Relaxed structures from a DFT study of the Se vacancy at the Se core of the 30° Shockley partial in ZnSe (F-43m)

They can include metastable forms and reference structures, such as a clean host or a free molecule. Learned potentials proposed many of the starting structures, and made any amorphous part.

The defect in the dipole's cell (Se287Zn288), relaxed in r2SCAN:
575
Lattice="21.4935 -19.6491 0.9503 20.2659 19.6491 -1.1305 0 0 16.0278" pbc="T T T"
Zn 27.231 10.245 -0.511
Se 27.22 12.684 -0.464
Se 15.669 6.091 -0.391
Se 22.657 6.13 -0.351
Zn 17.994 6.914 -0.351
Zn 24.952 6.97 -0.41
Se 17.981 9.37 -0.38
Se 24.931 9.413 -0.423
Zn 13.331 10.175 -0.444
Zn 20.295 10.201 -0.373
Se 13.36 12.644 -0.437
Zn 15.687 13.456 -0.362
Zn 22.623 13.493 -0.375
Zn 22.725 3.684 -0.272
Se 20.313 12.655 -0.349
Se 22.668 15.944 -0.303
Zn 18.074 16.754 -0.263
Se 25.244 -0.423 -0.076
Zn 20.62 0.406 -0.092
Zn 27.497 0.461 -0.095
Zn 18.492 -2.873 0.081
Zn 25.434 -2.88 0.115
Se 16.198 -3.723 0.153
Se 30.208 -3.632 0.23
Zn 30.191 -6.129 0.32
Se 13.922 -6.98 0.354
Zn 11.592 -3.504 0.404
Zn 9.261 -6.192 0.574
Zn 32.561 -2.919 0.574
Se 9.248 -3.731 0.668
Se 37.238 -3.729 0.664
Zn 4.71 -2.857 0.779
Se 39.698 -0.433 0.81
Se 4.826 -0.408 0.881
Se 32.775 -0.423 0.857
Zn 37.414 0.408 0.86
Zn 2.543 0.432 0.954
Zn 8.982 0.482 1.059
Se 37.582 2.858 1.062
Zn 5.102 3.683 1.188
Zn 33.08 3.791 1.205
Se 9.809 2.759 1.285
Se 33.062 6.211 1.279
Zn 30.745 0.666 1.401
Zn 7.504 6.908 1.374
Se 30.752 3.037 1.453
Se 12.155 6.015 1.515
Zn 28.406 7.025 1.465
Se 28.401 9.455 1.482
Zn 12.206 3.532 1.607
Se 26.125 6.161 1.59
Zn 14.474 6.876 1.608
Se 14.49 9.344 1.566
Se 21.459 9.388 1.628
Zn 16.81 10.174 1.622
Zn 23.764 10.219 1.589
Se 16.84 12.637 1.641
Se 23.765 12.665 1.62
Zn 26.068 13.494 1.561
Se 16.933 2.83 1.703
Se 23.893 2.857 1.739
Zn 19.246 3.66 1.733
Zn 26.161 3.722 1.661
Se 19.174 6.11 1.658
Zn 21.482 6.938 1.651
Zn 19.158 13.47 1.66
Se 19.213 15.928 1.732
Zn 21.531 16.775 1.714
Se 21.783 -0.422 1.925
Se 28.708 -0.411 1.933
Zn 17.157 0.386 1.914
Zn 24.069 0.413 1.91
Se 14.846 -0.461 1.966
Se 24.248 -16.768 2.103
Zn 19.634 -15.95 2.135
Se 19.638 -3.69 2.098
Se 26.639 -3.675 2.139
Zn 15.037 -2.92 2.134
Zn 21.943 -2.873 2.079
Se 19.698 -13.498 2.211
Se 26.654 -13.507 2.208
Zn 22.018 -12.673 2.185
Se 22.039 -10.217 2.208
Zn 24.36 -9.405 2.217
Se 17.391 -6.96 2.243
Se 24.354 -6.945 2.184
Zn 19.701 -6.142 2.179
Zn 26.677 -6.145 2.228
Zn 28.967 -2.895 2.191
Zn 15.12 -12.655 2.3
Se 29.017 -10.264 2.3
Se 15.103 -10.218 2.342
Zn 17.418 -9.407 2.257
Se 31.357 -6.964 2.342
Zn 31.338 -9.446 2.39
Zn 12.779 -6.236 2.402
Se 12.774 -3.792 2.421
Zn 10.452 -9.404 2.498
Zn 33.693 -6.187 2.511
Se 10.444 -6.969 2.556
Se 33.741 -3.71 2.579
Zn 36.089 -2.91 2.671
Zn 8.097 -2.836 2.719
Se 5.816 -3.719 2.764
Se 36.242 -0.441 2.85
Zn 40.859 0.414 2.822
Zn 5.937 0.385 2.935
Zn 33.991 0.454 2.882
Se 8.163 -0.462 3.024
Se 1.389 -0.415 2.951
Zn 36.472 3.708 3.078
Se 6.252 2.844 3.188
Se 34.15 2.886 3.187
Zn 8.649 3.517 3.346
Zn 31.904 7.017 3.302
Se 8.668 6.025 3.371
Zn 29.554 3.823 3.473
Se 29.584 6.237 3.455
Zn 10.984 6.874 3.501
Se 11.005 9.354 3.453
Zn 27.232 10.252 3.499
Se 27.233 12.687 3.543
Se 13.436 2.788 3.628
Se 15.684 6.095 3.616
Zn 24.952 6.971 3.598
Se 17.985 9.375 3.627
Se 24.932 9.414 3.584
Zn 13.328 10.172 3.561
Zn 20.298 10.203 3.634
Se 13.359 12.642 3.568
Zn 15.685 13.455 3.644
Zn 22.621 13.492 3.634
Se 27.331 2.89 3.669
Zn 15.741 3.64 3.696
Zn 22.723 3.684 3.734
Se 22.658 6.13 3.656
Zn 17.999 6.92 3.656
Se 20.311 12.656 3.659
Se 22.659 15.943 3.707
Zn 18.073 16.755 3.744
Se 11.42 -0.533 3.789
Se 20.429 2.851 3.751
Se 18.318 -0.426 3.925
Se 25.245 -0.422 3.93
Zn 20.61 0.406 3.91
Zn 27.497 0.461 3.912
Zn 13.615 0.334 3.994
Se 20.767 -16.781 4.129
Zn 23.093 -15.945 4.109
Se 23.121 -3.683 4.095
Zn 18.467 -2.874 4.093
Zn 25.434 -2.88 4.122
Se 23.167 -13.49 4.183
Zn 18.56 -12.673 4.223
Zn 25.495 -12.677 4.205
Se 25.526 -10.216 4.223
Zn 20.883 -9.405 4.213
Se 20.864 -6.951 4.186
Se 27.865 -6.942 4.243
Zn 16.23 -6.143 4.249
Zn 23.179 -6.141 4.18
Se 16.17 -3.695 4.168
Se 30.209 -3.631 4.236
Se 16.244 -13.497 4.291
Se 18.567 -10.223 4.255
Zn 27.856 -9.416 4.284
Zn 30.192 -6.129 4.325
Zn 13.948 -9.431 4.366
Se 13.937 -6.996 4.391
Zn 11.536 -2.835 4.403
Se 11.622 -10.201 4.485
Zn 9.277 -6.147 4.583
Zn 32.561 -2.919 4.581
Se 9.262 -3.724 4.665
Se 37.237 -3.729 4.67
Zn 4.703 -2.861 4.79
Se 39.7 -0.432 4.818
Se 4.777 -0.41 4.931
Se 32.777 -0.424 4.865
Zn 37.416 0.407 4.866
Zn 2.51 0.436 4.98
Se 37.581 2.858 5.069
Zn 5.089 3.698 5.175
Zn 33.08 3.79 5.213
Se 33.063 6.21 5.287
Zn 7.502 6.921 5.341
Zn 30.746 0.666 5.409
Se 9.892 2.765 5.39
Se 30.752 3.037 5.461
Se 12.182 6.087 5.524
Zn 28.407 7.028 5.472
Se 28.404 9.458 5.489
Zn 12.196 3.621 5.575
Se 26.126 6.162 5.597
Zn 14.502 6.905 5.609
Se 14.502 9.368 5.573
Se 21.466 9.397 5.635
Zn 16.82 10.188 5.628
Zn 23.771 10.231 5.594
Se 16.844 12.648 5.648
Se 23.778 12.678 5.626
Zn 26.084 13.515 5.558
Zn 10.242 0.287 5.707
Se 16.951 2.848 5.717
Se 23.894 2.859 5.745
Zn 19.255 3.671 5.744
Zn 26.161 3.723 5.668
Se 19.183 6.121 5.666
Zn 21.489 6.947 5.658
Zn 19.162 13.475 5.668
Se 19.213 15.931 5.741
Zn 21.53 16.777 5.724
Se 21.78 -0.42 5.927
Se 28.709 -0.41 5.939
Zn 17.151 0.405 5.914
Zn 24.066 0.413 5.915
Se 14.877 -0.433 5.964
Se 24.237 -16.764 6.109
Zn 19.633 -15.95 6.141
Se 19.633 -3.687 6.103
Se 26.64 -3.674 6.145
Zn 21.937 -2.871 6.085
Se 19.699 -13.498 6.218
Se 26.649 -13.493 6.207
Zn 22.019 -12.673 6.191
Se 22.041 -10.217 6.215
Zn 24.361 -9.405 6.222
Se 17.391 -6.953 6.248
Se 24.355 -6.944 6.19
Zn 19.699 -6.138 6.188
Zn 26.677 -6.144 6.232
Zn 14.989 -2.872 6.168
Zn 28.968 -2.895 6.197
Zn 15.122 -12.658 6.311
Se 29.017 -10.253 6.292
Zn 17.418 -9.4 6.264
Se 31.359 -6.962 6.346
Se 12.718 -3.731 6.342
Se 15.108 -10.223 6.358
Zn 31.341 -9.444 6.391
Zn 12.749 -6.159 6.381
Zn 10.454 -9.395 6.504
Zn 33.694 -6.186 6.517
Se 10.442 -6.963 6.56
Se 33.743 -3.709 6.586
Zn 36.092 -2.908 6.679
Zn 8.143 -2.843 6.699
Se 5.84 -3.694 6.77
Zn 40.848 0.417 6.837
Se 8.211 -0.418 6.925
Se 36.245 -0.44 6.859
Zn 5.972 0.465 6.9
Zn 33.994 0.455 6.89
Se 1.373 -0.413 6.977
Zn 36.474 3.707 7.087
Se 6.262 2.899 7.178
Se 34.151 2.887 7.195
Zn 8.65 3.646 7.308
Zn 31.906 7.021 7.307
Se 8.66 6.115 7.363
Zn 29.555 3.825 7.48
Se 29.585 6.239 7.462
Zn 10.994 6.905 7.507
Se 11.01 9.38 7.463
Zn 27.236 10.261 7.503
Se 27.238 12.698 7.547
Se 13.446 2.833 7.61
Se 15.693 6.114 7.625
Zn 24.956 6.977 7.605
Se 17.992 9.385 7.635
Se 24.937 9.42 7.591
Zn 13.335 10.184 7.569
Zn 20.305 10.211 7.64
Se 13.363 12.653 7.577
Zn 22.63 13.502 7.638
Se 27.331 2.892 7.676
Zn 15.754 3.661 7.7
Zn 22.729 3.688 7.742
Se 22.663 6.135 7.663
Zn 18.008 6.931 7.664
Se 20.32 12.665 7.666
Zn 15.69 13.461 7.653
Se 22.674 15.953 7.713
Se 20.438 2.854 7.759
Zn 18.078 16.757 7.755
Se 11.46 -0.46 7.89
Se 18.327 -0.421 7.926
Se 25.245 -0.422 7.935
Zn 20.614 0.408 7.917
Zn 27.497 0.462 7.918
Zn 13.701 0.402 7.959
Se 20.763 -16.779 8.137
Zn 23.088 -15.941 8.114
Se 23.12 -3.683 8.1
Zn 18.458 -2.868 8.095
Zn 25.433 -2.879 8.128
Se 23.168 -13.487 8.19
Zn 18.562 -12.672 8.231
Zn 25.495 -12.672 8.209
Se 25.527 -10.211 8.229
Zn 20.885 -9.405 8.22
Se 20.866 -6.951 8.193
Se 27.866 -6.939 8.247
Zn 23.18 -6.141 8.187
Se 16.164 -3.693 8.169
Se 30.21 -3.63 8.243
Se 16.246 -13.497 8.302
Se 18.569 -10.222 8.261
Zn 27.857 -9.413 8.283
Zn 16.221 -6.137 8.25
Zn 30.193 -6.127 8.33
Zn 11.552 -2.851 8.34
Zn 13.942 -9.405 8.365
Se 13.921 -6.969 8.369
Se 11.623 -10.198 8.489
Zn 9.283 -6.141 8.58
Zn 32.562 -2.917 8.587
Se 9.277 -3.71 8.668
Se 37.24 -3.725 8.68
Zn 4.717 -2.843 8.786
Se 39.702 -0.431 8.836
Se 4.824 -0.389 8.908
Se 32.775 -0.422 8.871
Zn 37.417 0.407 8.878
Zn 2.541 0.435 8.981
Zn 9.45 0.355 9.017
Se 37.583 2.858 9.078
Zn 5.083 3.708 9.173
Zn 33.081 3.793 9.22
Se 9.803 2.809 9.332
Se 33.063 6.214 9.293
Zn 7.491 6.952 9.349
Zn 30.745 0.668 9.414
Se 30.753 3.039 9.467
Zn 12.166 3.576 9.547
Se 12.164 6.061 9.527
Zn 28.408 7.031 9.478
Se 28.404 9.461 9.494
Se 26.127 6.164 9.605
Zn 14.486 6.896 9.611
Se 14.499 9.363 9.58
Se 21.47 9.4 9.642
Zn 16.818 10.186 9.634
Zn 23.774 10.234 9.6
Se 23.782 12.682 9.632
Zn 26.086 13.52 9.56
Se 16.957 2.85 9.721
Zn 19.26 3.673 9.75
Zn 26.163 3.725 9.675
Se 19.187 6.123 9.673
Zn 21.492 6.95 9.665
Se 16.847 12.648 9.656
Zn 19.166 13.477 9.674
Se 19.224 15.934 9.749
Zn 21.543 16.781 9.731
Se 23.896 2.86 9.755
Se 21.787 -0.421 9.933
Se 28.708 -0.409 9.946
Zn 17.156 0.405 9.908
Zn 24.071 0.414 9.922
Se 14.88 -0.426 9.964
Se 24.238 -16.761 10.111
Se 19.631 -3.688 10.104
Zn 21.936 -2.872 10.09
Zn 19.636 -15.95 10.151
Se 19.702 -13.499 10.226
Se 26.648 -13.484 10.216
Zn 22.022 -12.673 10.2
Se 22.044 -10.218 10.222
Zn 24.364 -9.405 10.231
Se 17.388 -6.953 10.249
Se 24.357 -6.945 10.198
Zn 19.698 -6.139 10.192
Zn 26.679 -6.144 10.239
Se 26.641 -3.674 10.151
Zn 14.98 -2.87 10.157
Zn 28.968 -2.894 10.204
Zn 15.119 -12.648 10.315
Se 29.013 -10.23 10.302
Zn 17.417 -9.4 10.268
Se 12.708 -3.717 10.335
Se 15.102 -10.21 10.358
Zn 31.341 -9.432 10.401
Se 31.36 -6.952 10.356
Zn 12.751 -6.144 10.366
Zn 10.455 -9.394 10.506
Zn 33.696 -6.181 10.525
Se 10.446 -6.962 10.56
Se 33.743 -3.705 10.594
Zn 36.091 -2.907 10.686
Zn 8.154 -2.848 10.693
Se 5.847 -3.686 10.772
Zn 40.873 0.415 10.846
Se 36.241 -0.439 10.866
Zn 5.963 0.445 10.921
Zn 33.991 0.456 10.896
Se 1.408 -0.41 10.987
Se 8.214 -0.413 10.951
Zn 36.473 3.71 11.093
Se 6.235 2.889 11.183
Se 34.151 2.888 11.202
Zn 8.596 3.664 11.28
Zn 31.906 7.023 11.314
Se 8.649 6.127 11.364
Zn 29.555 3.826 11.486
Se 29.585 6.241 11.468
Zn 10.99 6.901 11.506
Se 11.009 9.376 11.47
Zn 27.233 10.256 11.509
Se 13.436 2.828 11.594
Se 15.688 6.109 11.628
Zn 24.954 6.975 11.612
Se 17.99 9.383 11.641
Se 24.934 9.419 11.598
Zn 13.334 10.182 11.574
Zn 20.304 10.21 11.647
Se 13.363 12.651 11.583
Se 27.232 12.693 11.552
Zn 22.632 13.501 11.644
Se 27.332 2.892 11.683
Zn 15.75 3.657 11.694
Zn 22.727 3.687 11.75
Se 22.661 6.134 11.672
Zn 18.004 6.929 11.667
Se 20.321 12.664 11.673
Zn 15.69 13.46 11.659
Se 22.684 15.953 11.722
Se 20.435 2.853 11.769
Zn 18.077 16.756 11.758
Se 18.338 -0.427 11.921
Se 25.245 -0.422 11.944
Zn 13.671 0.405 11.931
Zn 20.625 0.407 11.922
Zn 27.497 0.462 11.926
Se 11.512 -0.533 11.984
Se 20.771 -16.78 12.145
Zn 23.097 -15.945 12.124
Se 23.122 -3.684 12.105
Zn 18.461 -2.876 12.098
Zn 25.435 -2.881 12.135
Se 23.17 -13.49 12.2
Zn 18.563 -12.673 12.236
Zn 25.498 -12.675 12.223
Se 25.528 -10.214 12.241
Zn 20.885 -9.405 12.226
Se 20.865 -6.952 12.197
Zn 23.18 -6.142 12.193
Se 16.159 -3.697 12.166
Se 16.245 -13.494 12.305
Se 18.57 -10.223 12.264
Zn 27.855 -9.408 12.299
Se 27.865 -6.936 12.259
Zn 16.225 -6.144 12.253
Zn 30.193 -6.125 12.341
Se 30.209 -3.628 12.251
Zn 13.94 -9.401 12.369
Se 13.916 -6.958 12.367
Zn 11.544 -2.865 12.352
Se 11.622 -10.194 12.496
Zn 9.28 -6.167 12.578
Zn 32.561 -2.917 12.595
Se 9.28 -3.735 12.662
Se 37.24 -3.726 12.685
Zn 4.73 -2.852 12.795
Se 39.7 -0.431 12.833
Se 4.863 -0.398 12.948
Se 32.774 -0.422 12.878
Zn 9.561 0.433 12.927
Zn 37.416 0.409 12.881
Zn 2.567 0.429 13.005
Se 37.584 2.859 13.084
Zn 5.088 3.695 13.195
Zn 33.08 3.792 13.226
Se 9.788 2.854 13.305
Se 33.062 6.213 13.3
Zn 30.744 0.668 13.423
Zn 7.491 6.944 13.365
Se 30.752 3.038 13.474
Zn 12.147 3.586 13.502
Se 12.165 6.059 13.535
Zn 28.408 7.029 13.485
Se 28.404 9.46 13.5
Se 26.127 6.163 13.611
Zn 14.487 6.893 13.614
Se 14.496 9.358 13.587
Se 21.465 9.396 13.649
Zn 16.816 10.182 13.641
Zn 23.771 10.232 13.608
Se 23.781 12.682 13.64
Zn 26.087 13.516 13.567
Se 16.941 2.837 13.728
Zn 26.162 3.724 13.682
Se 19.178 6.117 13.68
Zn 21.486 6.946 13.672
Se 16.844 12.643 13.662
Zn 19.162 13.473 13.68
Zn 21.534 16.774 13.734
Se 23.895 2.858 13.761
Zn 19.251 3.668 13.757
Se 19.217 15.93 13.753
Se 14.915 -0.468 13.925
Se 21.783 -0.422 13.945
Zn 17.203 0.395 13.909
Zn 24.069 0.413 13.931
Se 28.708 -0.41 13.954
Se 24.244 -16.767 14.126
Se 19.637 -3.69 14.107
Zn 21.942 -2.873 14.095
Zn 19.637 -15.95 14.157
Se 19.701 -13.498 14.232
Se 26.65 -13.497 14.231
Zn 22.021 -12.674 14.207
Se 22.042 -10.218 14.23
Zn 24.363 -9.406 14.24
Se 24.356 -6.946 14.206
Zn 19.7 -6.142 14.198
Se 26.64 -3.675 14.16
Zn 15.046 -2.91 14.195
Zn 28.967 -2.895 14.212
Zn 15.119 -12.651 14.319
Se 29.014 -10.237 14.315
Zn 17.419 -9.407 14.272
Se 17.39 -6.96 14.251
Zn 26.678 -6.146 14.251
Se 15.103 -10.214 14.359
Zn 31.342 -9.44 14.411
Se 31.359 -6.959 14.364
Zn 12.764 -6.183 14.38
Se 12.73 -3.713 14.353
Zn 10.457 -9.4 14.517
Zn 33.695 -6.184 14.532
Se 10.444 -6.96 14.573
Se 33.743 -3.708 14.601
Zn 8.177 -2.89 14.68
Zn 36.091 -2.908 14.692
Se 5.862 -3.685 14.788
Zn 40.856 0.417 14.846
Se 8.399 -0.435 14.916
Se 36.242 -0.44 14.87
Zn 6.059 0.411 14.949
Zn 33.992 0.455 14.903
Se 1.385 -0.417 14.978
Zn 36.473 3.709 15.099
Se 6.264 2.863 15.2
Se 34.151 2.887 15.208
Zn 8.616 3.658 15.309
Zn 31.904 7.018 15.322
Se 8.654 6.112 15.382
Zn 29.554 3.824 15.493
Se 29.584 6.238 15.476
Zn 10.993 6.886 15.524
Se 11.009 9.362 15.479
Se 13.38 2.781 15.612
Se 27.331 2.891 15.691
Zn 15.735 3.648 15.704
Se 20.431 2.849 15.773
Se 18.328 -0.427 15.949
Zn 14.168 0.545 15.934
Zn 23.096 -15.945 16.135
Se 23.12 -3.684 16.114
Se 20.77 -16.78 16.153
Se 23.17 -13.491 16.207
Zn 18.561 -12.673 16.243
Zn 25.498 -12.679 16.235
Se 25.527 -10.218 16.249
Zn 20.883 -9.406 16.233
Se 20.863 -6.951 16.205
Zn 23.179 -6.141 16.201
Se 16.244 -13.495 16.31
Se 18.566 -10.223 16.273
Zn 27.858 -9.421 16.315
Se 27.866 -6.946 16.268
Zn 16.234 -6.175 16.265
Zn 13.943 -9.421 16.375
Se 11.621 -10.2 16.505
